First-principles data

CuPt5P [P4/mmm, No. 123], (001) in-plane biaxial strain of +1.5%, no out-of-plane cell relaxation by DFT (r2SCAN) => DOS near E_F (about ±0.2 eV) 0.771 states/eV per atom, average in-plane normal stress (+ tensile, − compressive) 7.335 GPa
AlGa6PSb6 [Imm2, No. 44] by r2SCAN+D3(BJ)-ATM => hole effective mass (harmonic mean over directions) 0.194 m0
Ni3CrV4 [P4/mmm, No. 123] by rMS-RPBEl (remark: doubtful: it includes the strain energy of another functional's geometry) => ΔE_f -0.04 eV atom⁻¹
ordered Sn0.25Si0.75O2 [C2, No. 5], (001) plane strained biaxially by +1.5% by MACE-MPA-0+D3(BJ) (machine-learned potential) => atomic volume 15.6 Å³/atom